Computed values

MgCd2HgTe4 (space group P3m1), (11-20) surface, 4.6 Å film; r2SCAN; E<sub>vac</sub> − E<sub>VBM</sub> 5.79 eV
Hf2Ta3VC6 (space group C2/m), neutral B interstitial, 36-atom cell, from the pure elements; HSE06 (remark: doubtful: it includes the strain energy of another functional's geometry); formation energy E<sub>f</sub> 2.33 eV
LiO<sub>6</sub>Si<sub>2</sub>Ti pyroxene, (001) slab, slab thickness = 9.9 Å; r2SCAN; mean NN distance 1.684 Å; slab thickness between the outermost nuclei 8.908 Å; minimum nearest-neighbour distance 1.552 Å
CsGaHg<sub>2</sub>Se<sub>4</sub>, (001)-cut slab, roughly 9 angstroms thick, using the ordered phase's crystallographic axes, outermost mercury atoms replaced by copper; HISS; max. atomic spin moment m<sub>s</sub> 0.266 Bohr magnetons
Ga<sub>5</sub>ScZn (space group P4/mmm, #123), neutral boron interstitial, 28-atom simulation cell; HSEsol; near-Fermi-level density of states (DOS, window half-width ≈ 0.4 eV) 0.296 states/eV per atom
tetragonal BiClO, 2D form, 1L nanosheet; r²SCAN+D3(BJ); E<sub>vac</sub> − E<sub>VBM</sub> 7.71 eV
Hf<sub>2</sub>S<sub>3</sub>Se (space group Pm, #6), 2D form, 2 layers thick; optB88-vdW (remark: doubtful); electron affinity χ 5.27 eV
Hf<sub>5</sub>Si<sub>3</sub> (space group P6<sub>3</sub>/mcm, #193), nickel on the silicon site, 1/12 substitution; r2SCAN; substitutional energy 1.58 eV
AlB2-type YB2 (space group P6/mmm), P substituting for B, 1 in 16; vdW-DF3-opt1; near-Fermi-level density of states (DOS, window half-width ≈ 0.4 eV) 0.306 states/eV per atom
InAl$_{2}$Cu$_{4}$BS$_{8}$ (space group C2); PET-OMAD-S (machine-learned potential); transverse wave speed c<sub>T</sub> in a polycrystalline solid 2.885 km/s; θ<sub>D</sub> from elastic constants 370.6 K
Te<sub>3</sub>V<sub>2</sub> (space group R-3, #148); HSE06 (remark: not the ground state; doubtful: the cell isn't fully relaxed); theoretical E<sub>g</sub> 0.00 eV
hcp Sn (space group P6<sub>3</sub>/mmc, #194), (0001) slab, slab thickness = 21.3 Å; r2SCAN; near-Fermi-level density of states (DOS, window half-width ≈ 0.2 eV) 0.543 states/eV per atom